Relaxed structures from a DFT study of As on Si's site at the C core of the Lomer edge dislocation in SiC (F-43m)

They can include metastable forms and reference structures, such as a clean host or a free molecule. Learned potentials proposed many of the starting structures, and made any amorphous part.

The defect in the dipole's cell (AsC280Si279, charge +1), relaxed in r2SCAN:
560
Lattice="15.3561 -15.482 -1.5404 15.3562 15.482 1.5401 0 0 12.3218" pbc="T T T"
Si 15.325 -13.821 0
C 16.971 -12.725 0
C 13.924 -12.65 0
Si 15.751 -9.396 0
Si 18.829 -9.443 0
Si 12.742 -9.312 0
Si 9.73 -9.201 0
C 20.432 -8.354 0
C 14.279 -8.264 0
C 17.314 -8.305 0
C 8.188 -8.196 0
C 11.271 -8.208 0
Si 6.649 -5.16 0
Si 9.726 -5.159 0
Si 12.735 -5.07 0
Si 15.731 -4.988 0
Si 18.818 -4.95 0
Si 21.963 -4.883 0
Si 25.121 -4.884 0
C 8.187 -4.177 0
C 5.178 -4.059 0
C 11.197 -4.059 0
C 14.164 -3.906 0
C 17.215 -3.86 0
C 20.338 -3.791 0
C 26.749 -3.792 0
C 23.543 -3.693 0
Si 7.038 -1.039 0
Si 9.337 -1.039 0
Si 4.178 -0.677 0
Si 12.197 -0.677 0
Si 1.128 -0.584 0
Si 15.248 -0.583 0
Si 18.351 -0.517 0
Si 28.739 -0.519 -0.001
Si 21.539 -0.374 -0.001
Si 25.555 -0.392 -0.007
C 15.067 -14.906 1.54
Si 14.083 -11.562 1.544
Si 17.127 -11.632 1.541
C 18.76 -10.561 1.54
C 15.667 -10.489 1.541
C 12.685 -10.371 1.541
Si 8.187 -7.18 1.54
Si 11.273 -7.183 1.541
Si 14.289 -7.193 1.541
Si 17.325 -7.193 1.54
Si 20.434 -7.206 1.54
Si 23.543 -7.21 1.54
C 6.64 -6.177 1.54
C 9.734 -6.177 1.54
C 12.778 -6.118 1.54
C 15.788 -6.082 1.54
C 18.867 -6.075 1.54
C 21.988 -6.036 1.54
Si 8.187 -3.173 1.54
Si 5.251 -3.016 1.54
Si 11.124 -3.016 1.54
Si 14.04 -2.821 1.54
Si 17.093 -2.759 1.54
Si 20.25 -2.671 1.54
Si 26.84 -2.674 1.54
Si 23.537 -2.545 1.54
C 6.771 -2.048 1.54
C 9.603 -2.049 1.54
C 3.929 -1.758 1.54
C 12.445 -1.758 1.54
C 15.464 -1.67 1.54
C 18.558 -1.612 1.54
C 28.53 -1.612 1.54
C 21.769 -1.481 1.54
C 25.32 -1.48 1.54
Si 6.236 1.435 1.54
Si 10.14 1.434 1.54
Si 3.051 1.597 1.54
Si 13.326 1.597 1.54
Si 16.414 1.661 1.54
Si 27.689 1.747 1.54
Si 19.428 1.755 1.54
Si 22.226 2.073 1.54
As 24.859 2.074 1.54
C 8.187 2.408 1.54
C 4.78 2.655 1.54
C 11.595 2.654 1.54
C 14.763 2.756 1.54
C 17.814 2.829 1.54
C 20.696 3.047 1.54
C 26.44 3.073 1.54
C 23.523 3.324 1.54
Si 6.622 5.944 1.54
Si 9.753 5.943 1.54
Si 12.903 6.038 1.54
Si 15.982 6.084 1.54
Si 18.991 6.164 1.54
Si 22 6.28 1.54
C 8.187 7.11 1.54
C 11.299 7.128 1.54
C 14.417 7.176 1.54
C 17.454 7.217 1.54
C 20.46 7.274 1.54
Si 18.996 10.411 1.54
Si 12.913 10.53 1.54
Si 16.001 10.492 1.54
C 14.517 11.622 1.54
C 17.567 11.576 1.54
Si 15.318 -13.821 3.082
C 13.917 -12.653 3.081
C 16.969 -12.726 3.081
Si 15.751 -9.396 3.082
Si 18.829 -9.443 3.081
Si 12.743 -9.313 3.085
Si 9.729 -9.202 3.085
C 20.432 -8.354 3.081
C 14.279 -8.263 3.081
C 17.314 -8.305 3.081
C 8.187 -8.197 3.08
C 11.271 -8.208 3.08
Si 6.649 -5.16 3.081
Si 9.726 -5.16 3.081
Si 12.735 -5.07 3.081
Si 15.731 -4.988 3.081
Si 18.818 -4.95 3.081
Si 21.963 -4.883 3.081
Si 25.121 -4.884 3.081
C 8.187 -4.177 3.08
C 5.178 -4.059 3.08
C 11.197 -4.059 3.081
C 14.164 -3.906 3.08
C 17.215 -3.86 3.081
C 20.338 -3.791 3.081
C 26.749 -3.792 3.081
C 23.543 -3.693 3.081
Si 7.038 -1.039 3.081
Si 9.337 -1.039 3.081
Si 4.178 -0.678 3.081
Si 12.197 -0.677 3.081
Si 1.128 -0.584 3.081
Si 15.248 -0.583 3.081
Si 18.351 -0.517 3.081
Si 28.739 -0.519 3.081
Si 21.539 -0.374 3.082
Si 25.555 -0.392 3.087
C 5.897 0.377 3.08
C 10.478 0.376 3.081
C 2.798 0.515 3.081
C 13.576 0.514 3.08
C 16.665 0.575 3.081
C 19.762 0.672 3.081
C 27.325 0.674 3.079
C 24.339 1.035 3.12
C 22.722 1.068 3.085
Si 8.188 3.576 3.081
Si 4.909 3.76 3.081
Si 11.467 3.76 3.081
Si 14.606 3.849 3.081
Si 17.654 3.917 3.081
Si 20.602 4.101 3.084
Si 26.491 4.122 3.107
Si 23.54 4.301 3.101
C 6.596 4.782 3.081
C 9.778 4.782 3.081
C 12.971 4.92 3.081
C 16.066 4.992 3.081
C 19.052 5.107 3.08
C 22.011 5.267 3.078
C 25.074 5.267 3.08
Si 11.297 8.276 3.08
Si 14.406 8.287 3.081
Si 17.443 8.286 3.08
Si 20.457 8.297 3.08
C 9.743 9.446 3.08
C 12.864 9.406 3.08
C 15.943 9.399 3.081
C 18.953 9.364 3.08
Si 14.639 12.721 3.08
Si 17.692 12.66 3.081
C 16.267 13.812 3.081
C 15.067 -14.906 4.621
Si 14.078 -11.563 4.622
Si 17.125 -11.632 4.621
C 18.76 -10.561 4.621
C 15.665 -10.49 4.621
C 12.679 -10.374 4.621
Si 8.187 -7.181 4.621
Si 11.273 -7.184 4.621
Si 14.289 -7.193 4.622
Si 17.325 -7.193 4.621
Si 20.434 -7.205 4.621
Si 23.543 -7.21 4.621
C 6.64 -6.177 4.62
C 9.734 -6.177 4.62
C 12.778 -6.118 4.621
C 15.788 -6.082 4.621
C 18.867 -6.075 4.621
C 21.988 -6.036 4.621
Si 8.187 -3.174 4.621
Si 5.251 -3.016 4.621
Si 11.124 -3.016 4.621
Si 14.04 -2.821 4.621
Si 17.094 -2.759 4.621
Si 20.251 -2.669 4.621
Si 26.837 -2.673 4.623
Si 23.538 -2.543 4.621
C 6.771 -2.049 4.621
C 9.603 -2.049 4.621
C 3.929 -1.759 4.621
C 12.445 -1.759 4.621
C 15.464 -1.67 4.621
C 18.558 -1.611 4.621
C 28.529 -1.611 4.621
C 21.769 -1.48 4.621
C 25.319 -1.482 4.624
Si 6.235 1.435 4.621
Si 10.14 1.434 4.621
Si 3.05 1.597 4.621
Si 13.326 1.597 4.621
Si 16.415 1.661 4.621
Si 19.433 1.757 4.623
Si 27.656 1.757 4.625
Si 22.246 2.088 4.63
C 8.187 2.408 4.621
C 4.779 2.655 4.621
C 11.595 2.654 4.621
C 14.762 2.756 4.621
C 17.814 2.829 4.621
C 20.698 3.048 4.622
C 26.388 3.046 4.622
C 23.542 3.32 4.624
Si 6.622 5.944 4.621
Si 9.753 5.943 4.621
Si 12.903 6.038 4.621
Si 15.982 6.084 4.621
Si 18.991 6.163 4.621
Si 21.999 6.278 4.623
C 8.187 7.11 4.621
C 11.299 7.128 4.621
C 14.417 7.177 4.621
C 17.454 7.217 4.62
C 20.46 7.274 4.62
Si 18.996 10.411 4.621
Si 12.913 10.53 4.621
Si 16.001 10.492 4.621
C 14.517 11.622 4.621
C 17.567 11.576 4.621
Si 24.834 2.093 4.653
Si 15.317 -13.82 6.161
C 13.917 -12.653 6.161
C 16.969 -12.726 6.161
Si 15.749 -9.396 6.161
Si 18.828 -9.443 6.161
Si 12.74 -9.316 6.161
Si 9.729 -9.203 6.161
C 20.432 -8.354 6.161
C 14.278 -8.264 6.161
C 17.314 -8.305 6.161
C 8.187 -8.196 6.161
C 11.271 -8.208 6.161
Si 6.649 -5.161 6.161
Si 9.726 -5.16 6.161
Si 12.735 -5.07 6.161
Si 15.731 -4.988 6.161
Si 18.819 -4.949 6.161
Si 21.964 -4.882 6.161
Si 25.121 -4.883 6.161
C 8.187 -4.177 6.161
C 5.178 -4.059 6.161
C 11.197 -4.059 6.161
C 14.164 -3.906 6.161
C 17.215 -3.86 6.161
C 20.338 -3.791 6.161
C 26.749 -3.792 6.162
C 23.543 -3.693 6.161
Si 7.038 -1.039 6.161
Si 9.337 -1.039 6.161
Si 4.178 -0.677 6.161
Si 12.197 -0.677 6.161
Si 1.128 -0.583 6.161
Si 15.248 -0.583 6.161
Si 18.351 -0.516 6.161
Si 28.737 -0.517 6.162
Si 21.543 -0.367 6.163
Si 25.543 -0.369 6.164
C 5.897 0.377 6.161
C 10.478 0.376 6.161
C 2.798 0.515 6.161
C 13.576 0.514 6.161
C 16.664 0.575 6.161
C 19.76 0.672 6.161
C 27.327 0.672 6.161
C 22.722 1.067 6.162
C 24.358 1.061 6.164
Si 8.187 3.576 6.161
Si 4.908 3.76 6.161
Si 11.467 3.76 6.161
Si 14.606 3.849 6.161
Si 17.654 3.918 6.161
Si 20.604 4.102 6.163
Si 26.481 4.104 6.167
Si 23.541 4.292 6.166
C 6.596 4.782 6.161
C 9.778 4.782 6.161
C 12.971 4.92 6.161
C 16.066 4.992 6.161
C 19.052 5.108 6.161
C 22.012 5.269 6.161
C 25.074 5.268 6.161
Si 11.296 8.276 6.161
Si 14.406 8.288 6.161
Si 17.443 8.286 6.161
Si 20.457 8.296 6.161
C 9.743 9.446 6.161
C 12.864 9.406 6.161
C 15.943 9.399 6.161
C 18.953 9.363 6.161
Si 14.638 12.722 6.161
Si 17.692 12.66 6.161
C 16.267 13.812 6.161
C 15.067 -14.906 7.701
Si 14.078 -11.563 7.7
Si 17.125 -11.632 7.701
C 18.76 -10.561 7.701
C 15.665 -10.49 7.701
C 12.679 -10.374 7.701
Si 8.187 -7.181 7.701
Si 11.273 -7.184 7.701
Si 14.289 -7.193 7.7
Si 17.325 -7.192 7.701
Si 20.434 -7.205 7.701
Si 23.543 -7.21 7.701
C 6.64 -6.177 7.702
C 9.734 -6.177 7.702
C 12.778 -6.118 7.701
C 15.788 -6.082 7.701
C 18.867 -6.075 7.701
C 21.988 -6.036 7.701
Si 8.187 -3.174 7.701
Si 5.251 -3.016 7.701
Si 11.124 -3.016 7.701
Si 14.04 -2.821 7.701
Si 17.094 -2.759 7.701
Si 20.252 -2.668 7.701
Si 26.835 -2.67 7.701
Si 23.54 -2.54 7.701
C 6.771 -2.049 7.701
C 9.603 -2.049 7.701
C 3.929 -1.759 7.701
C 12.445 -1.759 7.701
C 15.464 -1.67 7.701
C 18.558 -1.611 7.701
C 28.529 -1.611 7.701
C 21.769 -1.48 7.701
C 25.319 -1.481 7.701
Si 6.235 1.435 7.701
Si 10.14 1.435 7.701
Si 3.05 1.597 7.701
Si 13.326 1.597 7.701
Si 16.415 1.661 7.701
Si 19.434 1.758 7.701
Si 27.654 1.758 7.701
Si 22.25 2.086 7.701
Si 24.832 2.085 7.701
C 8.187 2.408 7.701
C 4.779 2.655 7.701
C 11.595 2.655 7.701
C 14.762 2.756 7.701
C 17.814 2.829 7.701
C 20.699 3.048 7.701
C 26.386 3.045 7.701
C 23.543 3.32 7.701
Si 6.622 5.944 7.701
Si 9.753 5.943 7.701
Si 12.903 6.038 7.701
Si 15.982 6.084 7.701
Si 18.99 6.164 7.701
Si 22 6.278 7.701
C 8.187 7.11 7.701
C 11.299 7.128 7.701
C 14.417 7.177 7.701
C 17.453 7.217 7.701
C 20.459 7.274 7.701
Si 18.996 10.41 7.701
Si 12.913 10.531 7.702
Si 16 10.492 7.701
C 14.516 11.622 7.701
C 17.567 11.575 7.701
Si 15.318 -13.821 9.24
C 13.917 -12.653 9.241
C 16.969 -12.726 9.241
Si 15.751 -9.396 9.24
Si 18.829 -9.443 9.241
Si 12.743 -9.313 9.237
Si 9.729 -9.202 9.237
C 20.432 -8.354 9.241
C 14.279 -8.263 9.241
C 17.314 -8.304 9.241
C 8.187 -8.197 9.242
C 11.271 -8.208 9.242
Si 6.649 -5.16 9.241
Si 9.726 -5.16 9.241
Si 12.735 -5.07 9.241
Si 15.731 -4.988 9.241
Si 18.819 -4.949 9.241
Si 21.964 -4.882 9.241
Si 25.121 -4.883 9.241
C 8.187 -4.177 9.242
C 5.178 -4.059 9.242
C 11.197 -4.059 9.242
C 14.164 -3.906 9.241
C 17.215 -3.86 9.241
C 20.338 -3.791 9.241
C 26.749 -3.792 9.241
C 23.543 -3.693 9.241
Si 7.038 -1.039 9.241
Si 9.337 -1.039 9.241
Si 4.178 -0.677 9.241
Si 12.197 -0.677 9.241
Si 1.128 -0.583 9.241
Si 15.248 -0.583 9.241
Si 18.351 -0.516 9.241
Si 28.737 -0.517 9.24
Si 21.543 -0.367 9.24
Si 25.543 -0.369 9.238
C 5.897 0.377 9.241
C 10.478 0.377 9.242
C 2.798 0.515 9.242
C 13.576 0.514 9.241
C 16.664 0.575 9.241
C 19.76 0.672 9.241
C 27.327 0.672 9.241
C 22.722 1.067 9.24
C 24.358 1.061 9.238
Si 8.187 3.576 9.241
Si 4.908 3.76 9.241
Si 11.467 3.76 9.242
Si 14.606 3.849 9.241
Si 17.654 3.918 9.241
Si 20.604 4.102 9.239
Si 26.481 4.104 9.236
Si 23.541 4.292 9.236
C 6.596 4.782 9.242
C 9.778 4.782 9.242
C 12.971 4.92 9.241
C 16.066 4.992 9.241
C 19.052 5.108 9.241
C 22.012 5.269 9.241
C 25.074 5.268 9.241
Si 11.296 8.276 9.241
Si 14.406 8.288 9.242
Si 17.443 8.286 9.241
Si 20.457 8.297 9.241
C 9.742 9.446 9.241
C 12.864 9.406 9.242
C 15.943 9.4 9.242
C 18.953 9.363 9.242
Si 14.638 12.722 9.241
Si 17.692 12.66 9.241
C 16.267 13.812 9.241
Si 24.834 2.093 10.75
C 15.067 -14.906 10.782
Si 14.083 -11.562 10.778
Si 17.127 -11.632 10.781
C 18.76 -10.561 10.781
C 15.667 -10.489 10.781
C 12.685 -10.37 10.781
Si 8.187 -7.18 10.782
Si 11.273 -7.183 10.781
Si 14.289 -7.193 10.781
Si 17.325 -7.193 10.781
Si 20.434 -7.205 10.781
Si 23.543 -7.21 10.782
C 6.64 -6.177 10.782
C 9.734 -6.177 10.782
C 12.778 -6.118 10.782
C 15.788 -6.082 10.782
C 18.867 -6.075 10.781
C 21.988 -6.036 10.781
Si 8.187 -3.173 10.782
Si 5.251 -3.016 10.782
Si 11.124 -3.016 10.782
Si 14.04 -2.821 10.782
Si 17.094 -2.759 10.781
Si 20.251 -2.669 10.781
Si 26.837 -2.673 10.78
Si 23.538 -2.543 10.781
C 6.771 -2.048 10.782
C 9.603 -2.049 10.782
C 3.929 -1.758 10.782
C 12.445 -1.758 10.782
C 15.464 -1.67 10.782
C 18.558 -1.611 10.781
C 28.529 -1.611 10.781
C 21.769 -1.479 10.781
C 25.319 -1.482 10.778
Si 6.236 1.435 10.782
Si 10.14 1.434 10.782
Si 3.05 1.597 10.781
Si 13.326 1.597 10.782
Si 16.415 1.661 10.781
Si 19.433 1.757 10.78
Si 27.656 1.757 10.777
Si 22.246 2.088 10.772
C 8.187 2.408 10.782
C 4.779 2.655 10.782
C 11.595 2.654 10.782
C 14.762 2.756 10.782
C 17.814 2.829 10.782
C 20.698 3.048 10.781
C 26.388 3.046 10.78
C 23.542 3.32 10.778
Si 6.622 5.944 10.782
Si 9.753 5.943 10.782
Si 12.903 6.038 10.782
Si 15.982 6.084 10.781
Si 18.991 6.163 10.781
Si 21.999 6.278 10.78
C 8.187 7.11 10.782
C 11.299 7.128 10.782
C 14.417 7.177 10.782
C 17.454 7.217 10.782
C 20.46 7.273 10.783
Si 18.996 10.411 10.782
Si 12.913 10.531 10.781
Si 16 10.493 10.782
C 14.516 11.622 10.782
C 17.567 11.576 10.782
C 5.897 0.377 12.322
C 10.478 0.377 12.322
C 2.798 0.515 12.322
C 13.576 0.514 12.322
C 16.664 0.575 12.322
C 19.761 0.672 12.322
C 27.325 0.674 12.323
C 24.339 1.035 12.282
C 22.722 1.068 12.318
Si 8.188 3.576 12.322
Si 4.909 3.76 12.322
Si 11.467 3.76 12.322
Si 14.606 3.849 12.322
Si 17.654 3.917 12.321
Si 20.602 4.1 12.318
Si 26.491 4.122 12.295
Si 23.54 4.301 12.302
C 6.596 4.782 12.322
C 9.778 4.782 12.322
C 12.971 4.92 12.322
C 16.066 4.992 12.322
C 19.052 5.107 12.322
C 22.011 5.267 12.325
C 25.074 5.267 12.323
Si 11.296 8.276 12.322
Si 14.406 8.288 12.322
Si 17.443 8.286 12.322
Si 20.457 8.297 12.322
C 9.743 9.446 12.322
C 12.864 9.406 12.322
C 15.943 9.399 12.322
C 18.953 9.364 12.322
Si 14.638 12.722 12.322
Si 17.692 12.66 12.322
C 16.267 13.812 12.322
